Simulation summary

Task: estimate the r²SCAN+rVV10 result for an unsupported (-101) nanosheet comprising 8 cationic layers of m-Hf0.5Zr0.5O2 (P21/c) (hafnium and zirconium occupying alternate planes, 3 H2O added to each face of the 35 Å² cell) (remark: not checked against measurements).
Answer: change from the bulk in the spacing between cation layers 1 and 2 (counted from the surface, mean of both faces) 3.5 %, change from the bulk in the spacing between cation layers 2 and 3 (counted from the surface, mean of both faces) 0.9 %, change from the bulk in the spacing between cation layers 3 and 4 (counted from the surface, mean of both faces) 0.2 % and change from the bulk in the spacing between cation layers 4 and 5 (counted from the surface, mean of both faces) 0.8 %

Task: estimate the r²SCAN+rVV10 result for an isolated slab with 6 metal-atom layers built from bulk ferroelectric Pca21 HfO2 in the (001) orientation (polar axis c, with 1 × (3 O replaced by 2 N) on each face per 26 Å² cell, faces named by its polarization as cut) (remark: not checked against measurements; the film left that phase as it relaxed, and what it became depends on the search).
Answer: change from the bulk in the spacing between cation layers 1 and 2 (counted from the polarization's positive face) -3.9 %, change from the bulk in the spacing between cation layers 2 and 3 (counted from the polarization's positive face) 3.1 %, change from the bulk in the spacing between cation layers 3 and 4 (counted from the polarization's positive face) 3.8 %, change from the bulk in the spacing between cation layers 4 and 5 (counted from the polarization's positive face) 2.7 % and change from the bulk in the spacing between cation layers 5 and 6 (counted from the polarization's positive face) -11.2 %